DFT results

Task: estimate the DFT-r2SCAN result for a near-interface V_Ga at the Al2O3/In0.5Ga0.5As(001) interface, As-terminated (5.4 Å deep in In0.5Ga0.5As, interface 1, top As-terminated In0.5Ga0.5As(001)/Al2O3 interface) (remark: one site in one model; shallow levels aren't counted; the defect moves or rebonds away from this site).
Answer: lowest-energy charge state over the entire In0.5Ga0.5As bandgap 1 e